Relaxed structures from a DFT study of an ordered monolayer of the amine C12H27N (R-NH2 → RNH2*, R = dodecyl) on bare rutile SnO2(110)

They can include metastable forms, forms that only their symmetry keeps from distorting, and reference structures, such as a clean host or a free molecule. Many lattices were held, and may come from another functional. Learned potentials proposed many of the starting structures, and made any amorphous part.

A slab (24 C, 54 H, 2 N, 32 O and 16 Sn atoms), relaxed in rev-vdW-DF2 with the first 24 atoms held:
128
Lattice="5.2423 3.6658 0 -3.8451 5.4987 0 0 0 48" pbc="T T F"
O 0.697 4.582 1
O 3.318 6.415 1
Sn -0.614 3.666 2.164
Sn 2.007 5.498 2.164
O 0.594 1.937 2.285
O 3.216 3.77 2.285
O -1.823 5.394 2.286
O 0.799 7.226 2.286
Sn 2.619 1.833 2.57
Sn 5.24 3.666 2.57
O 0.697 4.582 3.616
O 3.318 6.415 3.616
O 2.619 1.833 4.556
O 5.24 3.666 4.556
Sn 0.696 4.582 5.634
Sn 3.317 6.415 5.634
O 0.139 2.589 5.745
O 2.76 4.421 5.745
O -1.367 4.743 5.744
O 1.254 6.576 5.744
Sn 1.308 0.917 5.898
Sn 3.93 2.749 5.898
O 2.619 1.833 7.166
O 5.24 3.666 7.166
O 0.708 4.568 7.756
O 3.327 6.398 7.755
Sn -0.61 3.661 9.056
O -1.782 5.34 9.15
Sn 2.011 5.492 9.064
O 0.563 1.982 9.205
O 3.185 3.815 9.208
O 0.837 7.17 9.155
Sn -1.219 7.321 9.276
Sn 1.403 9.154 9.274
O -1.939 2.78 10.411
O 0.684 4.591 10.423
O -3.8 5.438 11.319
O -1.188 7.268 11.326
Sn 3.312 6.405 12.444
O 2.783 4.44 12.52
Sn 0.723 4.538 12.464
O 0.105 2.579 12.588
O -1.319 4.683 12.735
Sn -2.528 6.392 12.729
O 1.282 6.518 12.682
Sn 0.1 8.231 12.733
O 2.525 1.962 13.985
O 1.449 9.088 13.996
H -0.76 3.169 14.733
N 1.024 4.598 14.739
H 1.892 5.147 14.71
N -1.631 2.711 15.008
H 1.318 3.644 15.015
H -0.81 5.632 15.007
H -2.248 3.462 15.347
H -0.623 0.978 15.576
C 0.02 5.267 15.626
H 0.991 7.2 15.738
C 3.964 5.382 16.07
H -0.368 4.529 16.333
H 3.049 4.846 16.372
C 0.567 6.438 16.419
H 2.711 2.248 16.594
H 0.311 2.847 17.044
H 1.368 6.086 17.093
C -0.611 2.304 17.325
C -0.536 7.094 17.255
H -2.035 3.941 17.561
H -1.233 6.322 17.639
H -0.254 1.453 17.935
H 0.819 8.568 18.058
C -1.524 3.183 18.187
C 0.043 7.872 18.431
H 2.351 3.889 18.601
H 2.91 6.216 18.599
H -0.046 4.579 18.952
H 0.577 7.167 19.1
C 2.859 3.146 19.249
C -0.833 3.906 19.346
H -2.347 5.44 19.545
H 2.065 2.453 19.591
H -0.308 3.171 19.986
H 4.274 4.537 20.111
C -1.823 4.711 20.195
C 3.476 3.851 20.455
H -2.61 4.03 20.572
H 1.946 5.367 20.658
H -0.415 6.145 21.007
H 3.985 3.1 21.092
C 2.47 4.628 21.298
C -1.195 5.451 21.376
H 1.106 1.46 21.564
H 1.684 3.938 21.661
H -0.668 4.726 22.027
H -1.352 2.371 22.123
C -2.214 6.229 22.212
C 3.103 5.348 22.487
H -2.996 5.533 22.574
H 1.57 6.86 22.685
H 3.028 2.159 23.045
H 3.626 4.609 23.126
C 2.095 6.126 23.329
C -1.597 6.96 23.405
H 0.707 2.969 23.612
H 1.31 5.434 23.691
H -1.069 6.228 24.047
C 1.231 2.229 24.249
H -1.744 3.884 24.161
C 2.714 6.855 24.521
H 0.447 1.532 24.604
H 1.167 8.351 24.693
H 2.621 3.659 25.098
H 3.237 6.124 25.168
C 1.689 7.629 25.349
C 1.85 2.945 25.45
H 0.294 4.427 25.689
H 0.909 6.93 25.704
H 2.388 2.209 26.079
H -2.171 5.414 26.216
C 0.83 3.687 26.313
C -2.946 4.7 26.542
H 0.061 2.972 26.66
H 1.532 8.93 27.1
H -2.47 3.996 27.245
H 2.23 5.11 27.194
C 1.463 4.385 27.516
H 0.714 4.933 28.11
H 1.953 3.657 28.183

A slab (24 C, 54 H, 2 N, 48 O and 24 Sn atoms), relaxed in rev-vdW-DF2 with the first 36 atoms held:
152
Lattice="-9.0874 1.8329 0 1.2239 -7.3316 0 0 0 48" pbc="T T F"
O -0.701 -4.583 1
O -7.167 -0.917 1
O -4.546 0.916 1
Sn -2.011 -5.499 2.164
Sn 0.61 -3.666 2.164
Sn -5.856 0 2.164
O -5.841 -5.604 2.286
O -3.22 -3.771 2.286
O -7.269 -3.562 2.285
O -0.599 -1.938 2.286
O -4.648 -1.729 2.285
O -2.027 0.104 2.285
Sn -5.245 -3.666 2.57
Sn -2.623 -1.833 2.57
Sn -0.002 0 2.57
O -0.701 -4.583 3.616
O -7.167 -0.917 3.616
O -4.546 0.916 3.616
O -5.245 -3.666 4.556
O -2.624 -1.833 4.556
O -0.003 0 4.556
Sn -0.701 -4.582 5.634
Sn -7.167 -0.917 5.634
Sn -4.546 0.916 5.634
O -1.258 -6.576 5.745
O -2.765 -4.422 5.744
O -7.725 -2.91 5.745
O -0.144 -2.589 5.744
O -5.103 -1.077 5.745
O -6.61 1.077 5.744
Sn -6.555 -4.582 5.898
Sn -3.934 -2.749 5.898
Sn -1.313 -0.916 5.898
O -5.245 -3.666 7.166
O -2.623 -1.833 7.166
O -0.002 0 7.166
O -7.189 -0.881 7.735
O -3.319 -6.366 7.767
O -0.751 -4.568 7.767
Sn 0.581 -3.662 9.02
Sn -5.848 0.028 9.024
Sn -2.023 -5.484 9.136
O -7.317 -3.497 9.116
O -4.69 -1.663 9.125
O -2.073 0.17 9.142
O -5.814 -5.639 9.229
O -3.199 -3.805 9.249
O -0.573 -1.973 9.223
Sn 1.205 -7.307 9.272
Sn -5.264 -3.64 9.278
Sn -2.639 -1.809 9.279
O -7.133 -0.967 10.32
O -0.662 -4.594 10.462
O -4.542 0.872 10.465
O 1.133 -7.193 11.315
O -5.339 -3.545 11.332
O -2.701 -1.714 11.328
Sn -7.178 -0.899 12.29
Sn -3.364 -6.384 12.543
Sn -0.729 -4.518 12.537
O -2.777 -4.407 12.508
O -0.106 -2.538 12.482
O -6.656 1.053 12.472
Sn -6.587 -4.557 12.741
Sn -3.955 -2.717 12.739
Sn -1.34 -0.855 12.73
O -1.317 -6.48 12.82
O -7.749 -2.796 12.798
O -5.193 -1.028 12.782
O -5.186 -3.764 14
O -2.576 -1.884 13.982
O -9.067 1.802 13.988
H -4.293 -5.13 14.673
H -0.495 -2.998 14.71
N -3.745 -6.032 14.768
N -0.751 -3.991 14.806
H -6.414 -0.239 14.938
H -2.848 -5.832 15.224
H -1.717 -3.938 15.158
H -7.994 -3.076 15.211
H -0.791 -6.584 15.425
H -3.994 -1.021 15.486
C -5.701 0.293 15.591
C 0.164 -4.686 15.754
H -5.917 -2.482 16.044
C -4.734 -0.687 16.239
C -0.441 -5.975 16.278
H -6.307 0.821 16.348
H -7.668 -5.184 16.382
H 0.409 -4.006 16.588
H -1.656 -1.344 16.74
H -3.635 -3.137 16.763
C -5.408 -1.918 16.847
H -1.314 -5.739 16.924
H -4.169 -0.154 17.026
C 0.578 -6.797 17.064
H -5.545 -4.659 17.391
C -4.387 -2.837 17.522
H -6.177 -1.613 17.585
C -1.225 -0.776 17.587
H -8.464 -0.062 17.614
H 0.977 -6.201 17.907
H -3.192 -5.285 18.089
H -1.275 -3.502 18.138
C -4.994 -4.086 18.16
H -3.831 -2.27 18.293
C -0.193 -1.631 18.318
H -2.068 -0.562 18.275
H -6.295 0.499 18.745
C -3.952 -4.98 18.837
H -5.752 -3.782 18.908
C -0.778 -2.904 18.927
H -8.021 -2.202 18.941
H -8.805 0.801 19.117
H -0.793 -5.647 19.491
H -3.937 -0.064 19.471
C -5.759 1.104 19.501
H -3.402 -4.388 19.593
C 0.259 -3.76 19.65
H -1.582 -2.627 19.637
H -5.815 -1.625 20.065
H -5.301 -5.918 20.238
C -4.716 0.232 20.201
C -0.312 -5.031 20.275
H -7.533 -4.281 20.29
H -8.341 -1.32 20.436
H -3.469 -2.17 20.838
C -5.305 -1.025 20.842
H -1.506 -0.426 20.861
C 0.745 -5.858 21.003
H -1.118 -4.76 20.984
H -4.195 0.829 20.973
H -5.351 -3.754 21.342
C -4.27 -1.898 21.553
H -6.092 -0.731 21.566
C -1.008 0.188 21.636
H -8.229 0.941 21.56
H -7.869 -3.4 21.784
C -4.865 -3.175 22.148
H -3.027 -4.348 22.172
H -0.949 -2.559 22.208
C 0.086 -0.641 22.312
H -0.569 -6.895 22.377
H -3.776 -1.312 22.351
C -3.838 -4.053 22.859
H -5.673 -2.903 22.854
C -0.437 -1.926 22.952
H -7.268 -5.522 23.074
H -4.296 -4.977 23.249
H 0.378 -2.521 23.395
H -3.375 -3.523 23.707
H -1.163 -1.705 23.751

A slab (24 C, 54 H, 2 N, 48 O and 24 Sn atoms), relaxed in rev-vdW-DF2 with the first 36 atoms held:
152
Lattice="7.8635 5.4987 0 -3.8451 5.4987 0 0 0 48" pbc="T T F"
O 0.697 4.582 1
O 3.318 6.415 1
O 5.939 8.248 1
Sn -0.614 3.666 2.164
Sn 2.007 5.498 2.164
Sn 4.628 7.331 2.164
O 0.594 1.937 2.285
O 3.216 3.77 2.285
O -1.823 5.394 2.286
O 5.837 5.603 2.285
O 0.799 7.226 2.286
O 3.42 9.059 2.286
Sn 2.619 1.833 2.57
Sn 5.24 3.666 2.57
Sn 7.861 5.499 2.57
O 0.697 4.582 3.616
O 3.318 6.415 3.616
O 5.939 8.248 3.616
O 2.619 1.833 4.556
O 5.24 3.666 4.556
O 7.861 5.499 4.556
Sn 0.696 4.582 5.634
Sn 3.317 6.415 5.634
Sn 5.939 8.248 5.634
O 0.139 2.589 5.745
O 2.76 4.421 5.745
O -1.367 4.743 5.744
O 5.381 6.254 5.745
O 1.254 6.576 5.744
O 3.875 8.409 5.744
Sn 1.308 0.917 5.898
Sn 3.929 2.749 5.898
Sn 6.551 4.582 5.898
O 2.619 1.833 7.166
O 5.24 3.666 7.166
O 7.861 5.499 7.166
O 3.297 6.445 7.737
O -1.921 2.795 7.767
O 0.651 4.595 7.765
Sn 1.981 5.501 9.023
Sn 4.635 7.357 9.025
Sn -0.625 3.678 9.128
O 3.167 3.832 9.124
O 5.794 5.669 9.116
O 0.55 2 9.156
O -1.8 5.358 9.242
O 0.826 7.19 9.221
O 3.444 9.02 9.222
Sn 2.605 1.854 9.282
Sn 5.222 3.691 9.272
Sn 7.843 5.518 9.278
O 3.351 6.374 10.328
O 0.73 4.569 10.453
O 5.936 8.209 10.465
O 2.548 1.941 11.334
O 5.148 3.792 11.32
O 7.762 5.598 11.326
Sn 3.31 6.43 12.302
Sn 0.68 4.644 12.521
O -1.379 4.762 12.505
O 1.295 6.618 12.473
Sn 5.903 8.294 12.541
O 3.829 8.382 12.531
Sn 1.261 0.951 12.721
O 2.73 4.516 12.743
Sn 6.504 4.605 12.748
O 0.085 2.677 12.812
Sn 3.904 2.781 12.753
O 5.292 6.323 12.803
O -1.203 7.255 13.998
O 1.41 9.121 14.008
O 4.046 10.923 13.981
H -0.444 5.582 14.682
N 0.461 5.067 14.766
N 5.546 8.534 14.831
H 4.53 8.702 14.795
H 3.315 5.378 14.927
H -1.95 3.946 15.136
H 1.318 6.965 15.053
H 0.341 4.169 15.251
H 5.701 6.489 15.306
H 0.145 2.016 15.439
C 1.317 5.992 15.568
C 5.88 7.454 15.805
C 2.735 5.537 15.854
H 2.592 3.382 16.14
C -0.546 2.017 16.301
H 4.97 4 16.341
H 3.211 6.383 16.385
H 0.798 6.148 16.532
H 7.421 5.393 16.584
C 2.874 4.284 16.72
H 5.189 7.526 16.666
H -1.948 6.274 16.8
H -0.387 2.947 16.886
C -0.231 0.803 17.178
C 4.312 4.14 17.221
H 2.178 4.353 17.581
H 4.62 5.09 17.701
C -2.631 6.258 17.674
H 2.769 8.271 17.69
H 0.315 7.555 17.779
H -2.559 4.11 17.964
H 6.946 6.282 18.048
C 0.685 8.501 18.212
H 1.442 1.678 18.251
H -0.2 4.98 18.261
C -2.349 5.031 18.545
C 2.153 8.353 18.609
H 2.161 6.222 18.995
H 3.919 3.169 19.121
C -0.925 4.971 19.1
H 4.553 7.013 19.1
H 2.489 9.283 19.108
H -0.866 2.825 19.397
H -3.067 5.015 19.39
C 2.434 7.159 19.518
H 1.483 3.698 19.7
H -0.72 5.892 19.68
C -0.663 3.746 19.978
C 3.887 7.079 19.984
H 3.871 4.957 20.392
H 1.77 7.21 20.404
C 0.759 3.69 20.539
H 6.278 5.774 20.482
H 4.16 8.02 20.498
H 0.82 1.546 20.833
H -1.387 3.736 20.816
C 4.159 5.893 20.908
H 3.167 2.44 21.141
H 0.961 4.61 21.12
C 1.021 2.465 21.417
C 5.612 5.791 21.369
H 1.772 9.149 21.646
H 3.499 5.964 21.796
H 4.185 9.953 21.847
H 5.886 6.702 21.934
C 2.442 2.409 21.978
C 5.884 4.554 22.226
H -1.319 5.762 22.224
H 0.296 2.455 22.254
H 2.637 3.319 22.579
H 1.04 6.637 22.571
C 3.487 9.953 22.701
C -1.128 6.668 22.83
H 5.206 4.562 23.099
H 3.664 9.031 23.278
H 3.755 10.808 23.342
C 0.296 6.624 23.385
H -1.851 6.631 23.665
H 0.471 5.716 23.983
H 0.499 7.496 24.029

A slab (24 C, 54 H, 2 N, 48 O and 24 Sn atoms), relaxed in rev-vdW-DF2 with the first 36 atoms held:
152
Lattice="-9.0874 1.8329 0 1.2239 -7.3316 0 0 0 48" pbc="T T F"
O -0.701 -4.583 1
O -7.167 -0.917 1
O -4.546 0.916 1
Sn -2.011 -5.499 2.164
Sn 0.61 -3.666 2.164
Sn -5.856 0 2.164
O -5.841 -5.604 2.286
O -3.22 -3.771 2.286
O -7.269 -3.562 2.285
O -0.599 -1.938 2.286
O -4.648 -1.729 2.285
O -2.027 0.104 2.285
Sn -5.245 -3.666 2.57
Sn -2.623 -1.833 2.57
Sn -0.002 0 2.57
O -0.701 -4.583 3.616
O -7.167 -0.917 3.616
O -4.546 0.916 3.616
O -5.245 -3.666 4.556
O -2.624 -1.833 4.556
O -0.003 0 4.556
Sn -0.701 -4.582 5.634
Sn -7.167 -0.917 5.634
Sn -4.546 0.916 5.634
O -1.258 -6.576 5.745
O -2.765 -4.422 5.744
O -7.725 -2.91 5.745
O -0.144 -2.589 5.744
O -5.103 -1.077 5.745
O -6.61 1.077 5.744
Sn -6.555 -4.582 5.898
Sn -3.934 -2.749 5.898
Sn -1.313 -0.916 5.898
O -5.245 -3.666 7.166
O -2.623 -1.833 7.166
O -0.002 0 7.166
O -3.348 -6.381 7.734
O -0.697 -4.531 7.765
O -7.217 -0.9 7.767
Sn -2.005 -5.471 9.016
Sn -5.887 0.003 9.023
Sn 0.6 -3.649 9.134
O -7.316 -3.496 9.141
O -4.696 -1.664 9.11
O -2.069 0.171 9.122
O -5.816 -5.638 9.228
O -3.193 -3.805 9.227
Sn 1.205 -7.307 9.28
Sn -5.261 -3.639 9.275
O -0.578 -1.971 9.251
Sn -2.645 -1.807 9.278
O -4.507 0.865 10.317
O -0.699 -4.631 10.457
O -7.128 -0.931 10.463
O 1.138 -7.201 11.332
O -5.328 -3.518 11.319
O -2.72 -1.709 11.333
Sn -3.34 -6.397 12.285
Sn -0.746 -4.544 12.525
O -2.818 -4.443 12.469
O -0.158 -2.571 12.491
Sn -7.191 -0.851 12.543
O -6.576 1.13 12.462
Sn -6.57 -4.513 12.726
Sn -1.336 -0.881 12.733
O -1.358 -6.523 12.803
O -7.791 -2.817 12.819
Sn -3.959 -2.713 12.759
O -5.127 -0.966 12.784
O -5.22 -3.693 13.998
O -2.541 -1.929 14.007
O -9.036 1.792 13.984
H -7.939 0.594 14.636
N -1.218 -4.33 14.75
N -7.398 -0.308 14.749
H -1.559 -3.337 14.776
H -2.066 -4.895 14.874
H -5.326 0.075 14.995
H -8.049 -0.966 15.189
H 0.782 -4.728 15.283
H -6.01 -2.33 15.531
H -0.567 -6.822 15.567
C -6.192 -0.197 15.62
C -0.206 -4.707 15.772
H -3.775 -1.545 16.237
C -5.938 -1.536 16.299
C -0.441 -6.085 16.379
H -6.344 0.618 16.351
H -7.417 -4.575 16.591
H -0.193 -3.944 16.573
H -4.616 -3.835 16.769
H -1.367 -6.083 16.986
H -6.741 -1.715 17.041
C -4.581 -1.695 16.981
H -0.614 -1.287 17.019
C 0.769 -6.475 17.229
H -2.32 -3.307 17.627
C -4.478 -3.098 17.586
H -4.444 -0.93 17.773
C -0.521 -0.543 17.836
H 0.904 -5.735 18.043
H -7.465 1.142 18.064
H -3.314 -5.553 18.195
C -3.176 -3.394 18.326
H -5.325 -3.253 18.285
H -8.47 -1.166 18.488
H -1.434 -0.651 18.452
C -8.371 0.989 18.682
C -3.18 -4.778 18.978
H -1.03 -5.008 19.147
H -3.006 -2.626 19.107
H -6.178 -0.573 19.347
C -8.335 -0.411 19.289
H -7.074 -5.594 19.496
H -4.069 -4.864 19.634
H -3.28 0.088 19.673
C -1.926 -5.087 19.794
H -7.124 -2.856 19.858
H -0.109 -2.378 19.971
C -7.034 -0.702 20.038
C -1.954 -6.464 20.456
H -1.8 -4.309 20.573
H 0.19 -6.63 20.673
H -4.827 -2.292 20.703
C -6.983 -2.099 20.655
H -6.894 0.056 20.834
H -2.055 -1.575 21.127
H -4.084 0.78 21.086
C -0.714 -6.754 21.3
H -5.826 -4.546 21.266
H -7.838 -2.225 21.347
C -5.681 -2.391 21.4
C -1.929 -0.817 21.926
C -5.657 -3.777 22.046
H -8.866 0.841 22.042
H -0.631 -5.992 22.101
H -3.51 -4.018 22.074
H -5.526 -1.622 22.182
H -0.745 -3.293 22.529
H -2.808 -0.931 22.59
H -6.509 -3.869 22.747
C -0.651 -1.12 22.71
H -5.763 1.069 22.707
C -4.355 -4.089 22.784
C -0.635 -2.525 23.313
C -4.36 -5.466 23.448
H -4.175 -3.309 23.547
H -0.529 -0.369 23.512
H 0.307 -2.726 23.849
H -3.402 -5.681 23.946
H -1.464 -2.662 24.026
H -5.158 -5.537 24.206
